HSEsol gives Al$_4$AsS$_3$ in I4/mmm (under uniaxial strain of +3.6% in the [001] direction, other dimensions fixed) a mean density of states in a window of roughly ±0.2 eV centred on E$_F$ of 0.289 states/eV per atom, a total energy per atom referenced to zero strain of 9.770 meV per atom and an applied uniaxial stress (σ > 0 for tension) of 4.521 GPa.